DFT results

- NbAgRbCsS4(010) slab (#15), against: InP: band alignment (HSE06, as a correction to r2SCAN+rVV10) (remark: about 0.4 eV more on a face of like energy) Ev(InP) − Ev (HSE06, lowest-energy facet) -0.54 eV, lowest carrier injection barrier from InP calculated with the HSE06 hybrid functional -0.54 eV
- NaLiTe (Pnma), (100) surface, against: InP: band alignment (HSE06, as a correction to r2SCAN+rVV10) (remark: about 0.9 eV more on a face of like energy) Ev(InP) − Ev (HSE06, lowest-energy facet) -1.76 eV, lowest carrier injection barrier from InP calculated with the HSE06 hybrid functional -1.76 eV